First-principles data

With HSE06 on r²SCAN geometries, we obtain for a Ga atom (neighbours O at 1.79, 1.87 and 1.87 Å; nearest metal Zn at 2.76 Å; 1.72 Å from the defect) with the most spin in its sphere at an O vacancy (charge +1; the missing O was bonded to 2 Ga and 1 Zn; nearest metals Ga at 1.7 Å, Zn at 1.9 Å, In at 2.8 Å, Ga at 2.8 Å and In at 3.4 Å) in non-crystalline InGaZnO4 (remark: not checked against measurements; a learned potential made the glass; this method's Ga and In couplings were 30 to 70% too small in two measured radicals; the isotropic part lacks core polarization; this form is never the stable one in HSE06) an isotropic ⁶⁹Ga hyperfine interaction A_iso of 1516 MHz, a smallest-magnitude principal value of the ⁶⁹Ga hyperfine tensor of 1439 MHz, a ⁶⁹Ga hyperfine tensor eigenvalue of second-largest magnitude of 1440 MHz and a ⁶⁹Ga hyperfine tensor eigenvalue of greatest magnitude of 1668 MHz.